At the PET-OMAD-S (machine-learned potential) level, a neutral vanadium vacancy defect in Ti₂VCN₂ [I4mm] (pure-element reservoirs, 30-atom supercell) shows a formation energy of 2.66 eV.
According to DFT-PBEsol, Sr2MgPd4Sb3 [P-4m2] has a density of states N(E) averaged over approximately EF ± 0.4 eV of 0.425 states/eV per atom.
According to DFT (LDA), the (010) ZrCuGa surface [Pnma] (film thickness 8.3 Å) (remark: doubtful: it includes the strain energy of another functional's geometry) has a surface energy per unit area of 2.13 J/m2.
At the DFT-HSE06 level, the (101̄0) La₂Zn₃Al₆ surface [P6̄2m] (film thickness 20.1 Å) shows a WF of 3.70 eV.
According to DFT-PBEsol, Na4Ca2Ge2ICl11 [P1] (close pair) has a pairwise interaction energy ΔE_int (positive = repulsive) of 0.008 eV.
At the DFT-HSE06 level, a Pb substitutional on In in Ni₃InSn₂ [P6/mmm] (1 out of 6) shows a density of states N(E) averaged over approximately EF ± 0.4 eV of 0.281 states/eV per atom.
According to DFT-r2SCAN, a vanadium substitutional on Ti in Ti₂OF₅ [Imm2] (1 out of 8) (remark: doubtful: two programs disagree under PBEsol) has a max. atomic spin moment ms of 1.839 Bohr magnetons.
At the DFT-PBEsol level, LaGaTeS [Pm] shows a mean atomic volume of 25.0 A^3/atom.
At the DFT-r2SCAN level, the neutral He interstitial in CrPd₉Au₂ [P4/mmm] (pure-element reservoirs, 24-atom supercell) (remark: not the ground state; doubtful: it includes the strain energy of another functional's geometry) shows a formation energy of 3.69 eV.
According to SCAN+rVV10, Fe13Sn2Ge [P4/mmm] (remark: doubtful: it includes the strain energy of another functional's geometry) has a mixing energy relative to Fe₁₃Ge₃ and Fe₁₃Sn₃ in the Pm3̄m structure of 10.70 meV per atom.
At the DFT-r2SCAN level, a P substitutional on Ni in rhombohedral LaNiO₃ (1 out of 8) shows a substitution energy E_sub of -5.61 eV.
According to vdW-DF2, the (100) KPdH surface [Cmcm] (film thickness 10.9 Å) (remark: doubtful: it includes the strain energy of another functional's geometry) has a surface energy per unit area of 0.39 J/m2.